First-principles data

PBEsol gives BaMgCu (P4/nmm) (ε_biax = +1% in the (001) plane) (remark: doubtful) an E_strained − E_unstrained of 0.477 meV per atom. PET-OMat-S+D3(BJ) (machine-learned potential) gives ordered In0.875Ga0.125Se0.5S0.5 (P3m1) (uniaxial strain ∥ [0001]: -0.75%) an E_strained − E_unstrained of 0.168 meV per atom and a uniaxial stress σ (positive in tension) of -0.280 GPa. r2SCAN gives Pb5SnS5Se (Pm) (under uniaxial strain of +2% in the [100] direction, other dimensions fixed) an E_strained − E_unstrained of 2.039 meV per atom and a uniaxial stress σ (positive in tension) of 1.175 GPa. PBEsol gives Y6Ru4ZnCd (P4/mmm) (-2.25% uniaxial strain along [001]) (remark: doubtful) an E_strained − E_unstrained of 2.342 meV per atom. r2SCAN gives ordered Nb3Al0.5Ga0.5C (Amm2) (ε_biax = +2% in the (010) plane) an E_strained − E_unstrained of 9.660 meV per atom and a mean in-plane stress (negative in compression) of 5.047 GPa. SevenNet-l3i5 (machine-learned potential) gives ordered Hf2NiAs0.75P0.25 (Cm) (ε_biax = +0.75% in the (001) plane) an E_strained − E_unstrained of 0.909 meV per atom and a mean in-plane stress (negative in compression) of 1.137 GPa. r2SCAN predicts that chalcopyrite ZnSnAs2 (uniaxial strain ∥ [110]: +0.8%) has an E_strained − E_unstrained of 0.447 meV per atom and a uniaxial stress σ (positive in tension) of 0.740 GPa. PET-OMat-S (machine-learned potential) gives Rb2CaSe2O8 (R-3m) (ε_biax = -0.75% in the (0001) plane) an E_strained − E_unstrained of 0.455 meV per atom and a mean in-plane stress (negative in compression) of -0.596 GPa. rVV10 gives C8H10 (Pbca) (-4.5% biaxial strain in (100), no Poisson relaxation) an E_strained − E_unstrained of 3.624 meV per atom and a mean in-plane stress (negative in compression) of -1.665 GPa. MACE-MPA-0 (machine-learned potential) gives Fe2Si (P-3m1) (ε_biax = -1% in the (0001) plane) an E_strained − E_unstrained of 3.320 meV per atom and a mean in-plane stress (negative in compression) of -4.963 GPa. PET-MAD-S 1.6 (machine-learned potential) predicts that SnGeCSi5 (P222) (under uniaxial strain of +3% in the [001] direction, other dimensions fixed) has an E_strained − E_unstrained of 7.248 meV per atom and a uniaxial stress σ (positive in tension) of 4.088 GPa. PET-OMat-S (machine-learned potential) gives SrZrO3 (Pnma) (+3% biaxial strain in the (100) plane) an E_strained − E_unstrained of 20.70 meV per atom and a mean in-plane stress (negative in compression) of 7.404 GPa. PBEsol predicts that Ag2GeSSe2 (Cmc21) (ε_biax = +2.4% in the (001) plane) has an E_strained − E_unstrained of 6.842 meV per atom and a mean in-plane stress (negative in compression) of 1.927 GPa. MACE-MPA-0 (machine-learned potential) gives ordered In0.5Al0.5P0.75Sb0.25 (R3m) (-3% biaxial strain in (11-20), no Poisson relaxation) an E_strained − E_unstrained of 24.50 meV per atom and a mean in-plane stress (negative in compression) of -5.465 GPa. PET-MAD-S 1.6+D3(BJ) (machine-learned potential) gives C4H10N4O2 (P21/c) (+3.6% shear deformation between [010] and [001]) an E_strained − E_unstrained of 0.260 meV per atom and a τ of 0.301 GPa. PBEsol gives hexagonal diamond Si (P63/mmc) (ε_biax = -3.6% in the (11-20) plane) an E_strained − E_unstrained of 33.93 meV per atom and a mean in-plane stress (negative in compression) of -7.345 GPa. r2SCAN+D3(BJ) predicts that 1T-HfSe2 (P-3m1) (+3.38% shear strain between [11-20] and [1-100]) has an E_strained − E_unstrained of 4.609 meV per atom and a τ of 1.740 GPa. PBEsol predicts that ZnBi2 (P-3m1) (+3.6% shear strain between [1-100] and [0001]) (remark: doubtful) has an E_strained − E_unstrained of 1.954 meV per atom. PBEsol gives In2Ga2PSb3 (P3m1) (-0.8% biaxial strain in the (0001) plane) an E_strained − E_unstrained of 1.271 meV per atom and a mean in-plane stress (negative in compression) of -0.824 GPa. r2SCAN+D3(BJ) gives GeAsSe (Pnna) (+4.5% uniaxial strain along [100], other dimensions held) an E_strained − E_unstrained of 10.82 meV per atom and a uniaxial stress σ (positive in tension) of 3.052 GPa. SevenNet-0 (machine-learned potential) predicts that Ca2Pt2In (C2/c) (ε_biax = +1.5% in the (100) plane) has an E_strained − E_unstrained of 1.824 meV per atom and a mean in-plane stress (negative in compression) of 0.744 GPa. r2SCAN predicts that Ta3WAl12 (Immm) (ε_biax = +3% in the (001) plane) (remark: doubtful) has an E_strained − E_unstrained of 29.56 meV per atom. MACE-MPA-0 (machine-learned potential) predicts that AgCu (P21/m) (+1.5% uniaxial strain along [001], other dimensions held) has an E_strained − E_unstrained of 1.493 meV per atom and a uniaxial stress σ (positive in tension) of 2.049 GPa. r2SCAN+SOC predicts that Mg3Pd4Ga2 (P-3m1) (ε_biax = +1.2% in the (0001) plane) (remark: doubtful) has an E_strained − E_unstrained of 3.289 meV per atom. HSE06 gives Mg4AuCu2Al (C2/m) (+0.75% shear deformation between [100] and [010]) (remark: doubtful) an E_strained − E_unstrained of 0.121 meV per atom and a τ of 0.282 GPa. MACE-MPA-0 (machine-learned potential) predicts that Rh2Pd2SbAs (P4mm) (-2% uniaxial strain along [110]) has an E_strained − E_unstrained of 3.034 meV per atom and a uniaxial stress σ (positive in tension) of -2.979 GPa. PET-OMAD-S (machine-learned potential) gives NbVO5 (Cc) (uniaxial strain ∥ [010]: +1%) an E_strained − E_unstrained of 0.517 meV per atom and a uniaxial stress σ (positive in tension) of 1.388 GPa. SevenNet-l3i5 (machine-learned potential) gives Fe5PtPd3Ni (P4mm) (ε_biax = -1.5% in the (100) plane) an E_strained − E_unstrained of 4.334 meV per atom and a mean in-plane stress (negative in compression) of -3.314 GPa. Stillinger-Weber (force field) gives ordered Hg0.25Cd0.75S0.875Se0.125 (P3m1) (ε_biax = +2% in the (11-20) plane) an E_strained − E_unstrained of 7.630 meV per atom and a mean in-plane stress (negative in compression) of 2.380 GPa. PET-OMat-S (machine-learned potential) gives HfZr2VN4 (Cm) (under uniaxial strain of +1.5% in the [100] direction, other dimensions fixed) an E_strained − E_unstrained of 3.037 meV per atom and a uniaxial stress σ (positive in tension) of 5.704 GPa. PBEsol predicts that ordered Ba0.25Sr0.75O2 (Fmmm) (uniaxial strain ∥ [001]: -2%) has an E_strained − E_unstrained of 4.074 meV per atom and a uniaxial stress σ (positive in tension) of -4.123 GPa. PET-OMat-S+D3(BJ) (machine-learned potential) predicts that CuHg2InS4 (Cm) (ε_biax = -3.6% in the (100) plane) has an E_strained − E_unstrained of 18.28 meV per atom and a mean in-plane stress (negative in compression) of -3.554 GPa.